r2SCAN+rVV10 predicts that NH adsorbed on bare TiN(100) (coverage 0.86 per nm², intact) (remark: the program warned about an electronic state; a bond of the surface opens) has a shortest bond from adsorbate N to surface Ti of 1.71 Å and a largest change in N-H bond length on adsorption of -0.028 Å.